{"compound": "Y3Ru2Sn", "space_group": "P4/mmm", "method": "r2SCAN", "mean Bader atomic volume of yttrium [Å^3]": 15.3, "mean Bader atomic volume of ruthenium [Å^3]": 26.6, "mean Bader atomic volume of tin [Å^3]": 32.1}
{"compound": "SrMgNi(PO4)2", "space_group": "No. 2", "method": "r²SCAN+U", "mean Bader atomic volume of strontium [Å^3]": 16.9, "mean Bader atomic volume of magnesium [Å^3]": 5.0, "mean Bader atomic volume of nickel [Å^3]": 8.8, "mean Bader atomic volume of phosphorus [Å^3]": 2.8, "mean Bader atomic volume of oxygen [Å^3]": 14.5}
{"compound": "SrPd2Zn3 intermetallic", "space_group": "No. 191", "method": "r2SCAN", "mean Bader atomic volume of strontium [Å^3]": 18.8, "mean Bader atomic volume of palladium [Å^3]": 20.7, "mean Bader atomic volume of zinc [Å^3]": 16.6}
{"compound": "Mo3MnB4 (molybdenum manganese boride)", "space_group": "No. 6", "method": "r2SCAN", "mean Bader atomic volume of molybdenum [Å^3]": 12.6, "mean Bader atomic volume of manganese [Å^3]": 9.5, "mean Bader atomic volume of boron [Å^3]": 8.2}
{"compound": "Sr4Bi6O19", "space_group": "I23", "method": "r2SCAN", "mean Bader atomic volume of strontium [Å^3]": 19.0, "mean Bader atomic volume of bismuth [Å^3]": 12.4, "mean Bader atomic volume of oxygen [Å^3]": 16.0}
{"compound": "Fe2MnAl intermetallic", "space_group": "No. 123", "method": "r2SCAN", "mean Bader atomic volume of iron [Å^3]": 13.8, "mean Bader atomic volume of manganese [Å^3]": 13.9, "mean Bader atomic volume of aluminum [Å^3]": 9.0}
{"compound": "SrMg2Pt4Ge4", "space_group": "I-42m", "method": "r2SCAN", "mean Bader atomic volume of strontium [Å^3]": 18.5, "mean Bader atomic volume of magnesium [Å^3]": 7.0, "mean Bader atomic volume of platinum [Å^3]": 26.9, "mean Bader atomic volume of germanium [Å^3]": 18.8}
{"compound": "Rh3Pd2Pt4 intermetallic", "space_group": "No. 12", "method": "r2SCAN", "mean Bader atomic volume of rhodium [Å^3]": 13.8, "mean Bader atomic volume of palladium [Å^3]": 14.1, "mean Bader atomic volume of platinum [Å^3]": 15.9}
{"compound": "Li2BaGeTeS3", "space_group": "Cm", "method": "r²SCAN+rVV10", "mean Bader atomic volume of lithium [Å^3]": 4.1, "mean Bader atomic volume of barium [Å^3]": 26.9, "mean Bader atomic volume of germanium [Å^3]": 13.9, "mean Bader atomic volume of tellurium [Å^3]": 46.0, "mean Bader atomic volume of sulfur [Å^3]": 33.6}
{"compound": "Y4Ru3Pt intermetallic", "space_group": "No. 123", "method": "r2SCAN", "mean Bader atomic volume of yttrium [Å^3]": 14.3, "mean Bader atomic volume of ruthenium [Å^3]": 24.9, "mean Bader atomic volume of platinum [Å^3]": 27.1}
{"compound": "NaCa2IO6", "space_group": "P21/c", "method": "r2SCAN", "mean Bader atomic volume of sodium [Å^3]": 7.5, "mean Bader atomic volume of calcium [Å^3]": 12.0, "mean Bader atomic volume of iodine [Å^3]": 8.2, "mean Bader atomic volume of oxygen [Å^3]": 14.5}
{"compound": "CaMgSn intermetallic", "space_group": "No. 11", "method": "r2SCAN", "mean Bader atomic volume of calcium [Å^3]": 15.9, "mean Bader atomic volume of magnesium [Å^3]": 8.8, "mean Bader atomic volume of tin [Å^3]": 56.1}
{"compound": "Ag8InSn2", "space_group": "C2/m", "method": "r2SCAN", "mean Bader atomic volume of silver [Å^3]": 19.6, "mean Bader atomic volume of indium [Å^3]": 20.9, "mean Bader atomic volume of tin [Å^3]": 22.3}
{"compound": "Zr3Br4Cl2", "space_group": "No. 156", "method": "r²SCAN+rVV10", "mean Bader atomic volume of zirconium [Å^3]": 16.4, "mean Bader atomic volume of bromine [Å^3]": 28.9, "mean Bader atomic volume of chlorine [Å^3]": 26.3}
{"compound": "HfIrAuZn intermetallic", "space_group": "No. 119", "method": "r2SCAN", "mean Bader atomic volume of hafnium [Å^3]": 12.3, "mean Bader atomic volume of iridium [Å^3]": 20.8, "mean Bader atomic volume of gold [Å^3]": 19.5, "mean Bader atomic volume of zinc [Å^3]": 12.1}
{"compound": "Y5Sc intermetallic", "space_group": "No. 189", "method": "r2SCAN", "mean Bader atomic volume of yttrium [Å^3]": 30.9, "mean Bader atomic volume of scandium [Å^3]": 33.8}
{"compound": "BaGd2Si3O10", "space_group": "P21/m", "method": "r2SCAN", "mean Bader atomic volume of barium [Å^3]": 25.3, "mean Bader atomic volume of gadolinium [Å^3]": 14.8, "mean Bader atomic volume of silicon [Å^3]": 2.8, "mean Bader atomic volume of oxygen [Å^3]": 15.9}
{"compound": "SrMn2Cl6", "space_group": "P-31m", "method": "r²SCAN+U+rVV10", "mean Bader atomic volume of strontium [Å^3]": 19.1, "mean Bader atomic volume of manganese [Å^3]": 11.2, "mean Bader atomic volume of chlorine [Å^3]": 31.2}
{"compound": "Sc2PdZn5 intermetallic", "space_group": "No. 63", "method": "r2SCAN", "mean Bader atomic volume of scandium [Å^3]": 11.6, "mean Bader atomic volume of palladium [Å^3]": 24.5, "mean Bader atomic volume of zinc [Å^3]": 17.2}
{"compound": "Ba3Al2(PO4)4", "space_group": "P-1", "method": "r2SCAN", "mean Bader atomic volume of barium [Å^3]": 24.3, "mean Bader atomic volume of aluminum [Å^3]": 3.5, "mean Bader atomic volume of phosphorus [Å^3]": 2.8, "mean Bader atomic volume of oxygen [Å^3]": 16.4}
{"compound": "Hf3Pd2CuZn3", "space_group": "P-62m", "method": "r2SCAN", "mean Bader atomic volume of hafnium [Å^3]": 14.2, "mean Bader atomic volume of palladium [Å^3]": 21.7, "mean Bader atomic volume of copper [Å^3]": 15.6, "mean Bader atomic volume of zinc [Å^3]": 15.6}
{"compound": "vacancy-ordered double perovskite Rb2TeCl6", "space_group": "Fm-3m", "method": "r²SCAN+rVV10", "mean Bader atomic volume of rubidium [Å^3]": 28.3, "mean Bader atomic volume of tellurium [Å^3]": 16.6, "mean Bader atomic volume of chlorine [Å^3]": 31.3}
{"compound": "Ho3GaS6 (holmium gallium sulfide)", "space_group": "No. 36", "method": "r2SCAN", "mean Bader atomic volume of holmium [Å^3]": 15.4, "mean Bader atomic volume of gallium [Å^3]": 12.8, "mean Bader atomic volume of sulfur [Å^3]": 27.6}
{"compound": "Sc9Sn3C2", "space_group": "P-3m1", "method": "r2SCAN", "mean Bader atomic volume of scandium [Å^3]": 13.2, "mean Bader atomic volume of tin [Å^3]": 40.6, "mean Bader atomic volume of carbon [Å^3]": 17.6}